PBEsol predicts that PbTiO3 (space group Pm-3m) (keeping the PbHfO3 lattice) has an average nearest-neighbor distance ⟨dNN⟩ of 2.233 Å and a mean Ti-site bond distance (CN = 6) of 2.062 Å. r²SCAN+D3(BJ) predicts that SnGeSe4 (space group P-3m1) (+2% biaxial strain in the (0001) plane, other dimensions held) has an average nearest-neighbor distance ⟨dNN⟩ of 2.662 Å, a shortest Se–neighbor distance in the first coordination shell of 2.620 Å and a longest Se–neighbour distance in the first coordination sphere of 2.703 Å. r²SCAN predicts that Sc3GaN4 (space group P4/mmm) (+2.4% shear deformation between [100] and [001]) has an average nearest-neighbor distance ⟨dNN⟩ of 2.167 Å, a shortest Ga–neighbor distance in the first coordination shell of 2.151 Å and a longest Ga–neighbour distance in the first coordination sphere of 2.228 Å. PBEsol gives ScAlO3 (space group R32) (keeping the InAlO3 lattice) an average nearest-neighbor distance ⟨dNN⟩ of 1.991 Å and a mean Sc-site bond distance (CN = 6) of 2.137 Å. PBEsol gives InF3 (space group P-3m1) (keeping the LuF3 lattice) (remark: doubtful) an average nearest-neighbor distance ⟨dNN⟩ of 2.177 Å and a mean In-site bond distance (CN = 8) of 2.214 Å. PBE gives Sc3Ga2N5 (space group I4/mmm) (+2.4% biaxial strain in the (001) plane, other dimensions held) an average nearest-neighbor distance ⟨dNN⟩ of 2.178 Å, a shortest Sc–neighbor distance in the first coordination shell of 2.167 Å and a longest Sc–neighbour distance in the first coordination sphere of 2.319 Å. PBE predicts that SrTiO3 (space group P4mm) (keeping the BaTiO3 lattice) has an average nearest-neighbor distance ⟨dNN⟩ of 2.061 Å and a mean Sr-site bond distance (CN = 12) of 2.890 Å. PBE gives CuPt-ordered InGaSb2 (biaxially strained by +2.4% in the (0001) plane, cell otherwise fixed) an average nearest-neighbor distance ⟨dNN⟩ of 2.778 Å, a shortest Sb–neighbor distance in the first coordination shell of 2.717 Å and a longest Sb–neighbour distance in the first coordination sphere of 2.894 Å. PBE gives In3GaScN5 (space group R3m) (keeping the In3GaAlN5 lattice) an average nearest-neighbor distance ⟨dNN⟩ of 2.063 Å and a mean Sc-site bond distance (CN = 4) of 2.069 Å. r²SCAN predicts that CdZn3O4 (space group Amm2) (keeping the MgZn3O4 lattice) has an average nearest-neighbor distance ⟨dNN⟩ of 1.930 Å and a mean Cd-site bond distance (CN = 4) of 2.125 Å. PBEsol predicts that PtRh2Ni3Al6 (space group Pmm2) (biaxially strained by +4.5% in the (100) plane, cell otherwise fixed) has an average nearest-neighbor distance ⟨dNN⟩ of 2.604 Å, a shortest Rh–neighbor distance in the first coordination shell of 2.616 Å and a longest Rh–neighbour distance in the first coordination sphere of 3.156 Å. PBEsol predicts that beta-Sn3N4 (space group P63/m) (biaxially strained by +3% in the (0001) plane, cell otherwise fixed) has an average nearest-neighbor distance ⟨dNN⟩ of 2.063 Å, a shortest Sn–neighbor distance in the first coordination shell of 2.062 Å and a longest Sn–neighbour distance in the first coordination sphere of 2.091 Å.